Computed values

* Li4Br3Cl [Pm-3m], +2.25% shear strain between [001] and [110]: DFT-PBE energy difference ΔE with respect to the unstrained lattice 0.638 meV/atom, σ_shear 0.456 GPa
* ordered Si2.5Ge0.5N4 [Cc, No. 9], +1% biaxial strain in the (001) plane: DFT-r2SCAN (remark: doubtful) hole conductivity effective mass (directional harmonic mean) 1.353 m₀
* ordered CdSe0.5Te0.5 [P3m1, No. 156], at 4 GPa: PET-OMAD-S (machine-learned potential) minimum optical phonon frequency ω_min at the Γ point (imaginary modes negative) 17.11 1/cm
* intermetallic PtAu [R-3m, No. 166]: PET-MAD-S 1.6 (machine-learned potential) elastic stiffness coefficient c44 19.78 GPa, νH 0.409, polycrystalline longitudinal sound velocity 3.394 km/s, transverse sound velocity vt of the polycrystalline aggregate 1.329 km/s, θD from the mean sound velocity 176.8 K